Simulation summary

| crystal | space group | theory | remark | result |
|---|---|---|---|---|
| Ge4 Hf1 Mn2 O12 | P4/nbm, #125 | r2SCAN+U | - | germanium 4p occupation number per atom 1.0; band center ε_4p − E_VBM of occupied Ge states -5.94 eV; oxygen 2p occupation number per atom 5.1; band center ε_2p − E_VBM of occupied O states -4.21 eV |
| As1 Na1 Se3 | P2₁, #4 | r2SCAN+rVV10 | - | distance to the convex hull 93 meV per atom; cohesive energy per atom 2.88 eV per atom; D_calc 4.13 g/cm3 |
| potassium magnesium mercury chloride KMgHgCl₅ | C2/c, #15 | r2SCAN+rVV10 | - | mean net atomic charge of K from Bader analysis 0.88 e; mean net atomic charge of Mg from Bader analysis 1.74 e; mean net atomic charge of Hg from Bader analysis 0.90 e; mean net atomic charge of Cl from Bader analysis -0.70 e |
| K7Ag3O8 | P1 | r2SCAN | - | distance to the convex hull 0.0 meV per atom; cohesive energy per atom 3.08 eV per atom; D_calc 3.56 g/cm3 |
| sodium barium iron arsenide NaBaFe₄As₄ | Cmmm, #65 | r2SCAN | - | arsenic 4p occupation number per atom 4.3; arsenic 4p band centre (filled states only, Fermi level at zero) -3.41 eV |
| intermetallic ZrMo₅ | C2/m, #12 | r2SCAN | - | absorption cross section per particle volume (C_abs/V) for a small sphere immersed in water, 400 to 700 nm 9.7 μm²/μm³; absorption cross section per particle volume (C_abs/V) for a small sphere immersed in water, 700 to 1350 nm 3.7 μm²/μm³ |
| molybdenum selenide Mo₁₅Se₁₉ | R3̄c, #167 | r2SCAN | - | interband imaginary permittivity ε″ at 3 eV 10; interband imaginary permittivity ε″ at 5 eV 11 |
| Gd2Sc2Ge2C | I4/mmm | r2SCAN | - | electric field gradient V_zz at Gd -16.5 ×10²¹ V/m²; asymmetry parameter η of the Gd EFG tensor 0.01; magnitude of e²qQ/h at the Gd site 505 MHz; highest zero-field quadrupole resonance frequency of the Gd nuclei 253 MHz; electric field gradient V_zz at Sc -11.6 ×10²¹ V/m²; asymmetry parameter η of the Sc EFG tensor 0.00 |
| calcium lanthanum palladium silicide CaLaPdSi₂ | C2/m, #12 | r2SCAN | metallic, and in good metals electrons carry most of the heat | B/G ratio 1.95; compressional wave velocity 5.06 km/s; shear sound velocity 2.79 km/s; Debye-averaged speed of sound 3.11 km/s; Debye temperature 325 K; minimum lattice thermal conductivity 0.73 W/m-K |
| intermetallic CaYZn₂Al₂ | P3̄m1, #164 | r2SCAN | - | yttrium 4d occupation number per atom 2.6; yttrium 4d band centre (filled states only, Fermi level at zero) -2.28 eV; zinc 3d occupation number per atom 9.9; zinc 3d band centre (filled states only, Fermi level at zero) -7.43 eV; aluminum 3p occupation number per atom 3.0; aluminum 3p band centre (filled states only, Fermi level at zero) -2.06 eV |
| CuScGeSe3 | Cmcm | r2SCAN | - | in-plane electron effective mass 0.60 m0; electron DOS effective mass 0.74 m0; conduction-band effective DOS at 300 K 1.6e+19 cm⁻³; energy difference between the first and second conduction bands 0.68 eV; effective hole mass 0.72 m0; in-plane effective mass of holes 0.48 m0 |
| C24H19NO5S | P1 | HSE06 | - | computed bandgap energy 3.67 eV |